With r2SCAN meta-GGA, we obtain for the (0 0 1) surface of V3W (#63) (film 6.4 angstroms in thickness) a surface energy per unit area of 2.94 J m⁻².

Calculations on a neutral Co-on-Al antisite (next to 6 Al, 4 Cu and 1 Rh) in RhCoCu2Al6 (P3m1) (30-atom cell) with HSE06 hybrid DFT yield a spin polarisation near the Fermi level of -22.16 %, a net spin magnetic moment per cell of 4.757 Bohr magnetons and a highest spin moment of any atom of 2.023 Bohr magnetons.